DFT results

* Sc2InAl3N6 (space group Amm2): GGA-PBE unit-cell edge length a 4.398 Å, unit cell dimension b 4.403 Å, unit cell dimension c 12.93 Å
* Au (space group I4/mmm): DFT-LDA near-Fermi-level density of states (DOS, window half-width ≈ 0.2 eV) 0.288 states/eV per atom, Fermi-surface average of vF 13.63 10⁵ m/s
* α-CsCl (space group Pm-3m): HSE computed largest Eg near the Fermi energy 6.300 eV, computed E_LUMO − E_HOMO 6.300 eV [observed: band gap = 8.4 eV (approximate, exciton absorption not clearly separated, optical absorption)]
* PbS (lead(II) sulfide), slab model of the (001) surface, thickness ≈ 12 Å: rVV10 electron affinity (EA) 3.3 eV
* MoNbTe4 (space group P-6m2), neutral Te(Mo), supercell size: 24 atoms, reference: pure elements: MACE-MPA-0 (machine-learned potential) (remark: doubtful: it includes the strain energy of another functional's geometry) defect formation energy 3.1 eV
* KAgSiO3 (space group C2/c): GGA-PBEsol directionally averaged hole effective mass (harmonic mean) 1.159 mₑ
* ordered ZnS0.5Te0.5 (space group P3m1), (11-20)-oriented surface, film 4.0 angstroms in thickness: HSE03 computed lowest direct bandgap 3.692 eV
* TiMoN2 (space group P63/mmc), W(Mo), 1 of 8 replaced: optB88-vdW (remark: doubtful: it includes the strain energy of another functional's geometry) energy of substitution 0.3 eV